* monoclinic Co3AsO8 [C2/m]: r²SCAN+U computed minimum direct band gap 1.47 eV
* tetragonal Ti2Cd [I4/mmm]: r2SCAN meta-GGA ρ 6.34 g/cm^3, energy of cohesion 3.56 eV/atom, DOS at EF 0.56 per eV per atom
* hexagonal HfReNi2B2 [P6_222]: r2SCAN meta-GGA magnetic moment per atom 0.0 μB/atom
* tetragonal YNO4 [I4_1/amd]: r2SCAN meta-GGA magnetic moment per atom 0.0 μB/atom